With r2SCAN meta-GGA, we obtain for ordered Cs<sub>0.5</sub>K<sub>0.5</sub>InI<sub>2</sub> in P2/m a theoretical largest spacing between adjacent energy levels near the Fermi level of 2.596 eV and a theoretical HOMO-LUMO energy gap ΔE<sub>HL</sub> of 2.596 eV.

Calculations on an In-on-Hg substitution (site 4 of 4) in Hg<sub>3</sub>Se<sub>2</sub>Te in Pmm2 (1 in 12) with DFT (PBEsol) (remark: doubtful) yield a substitution energy E<sub>sub</sub> of -0.4 eV.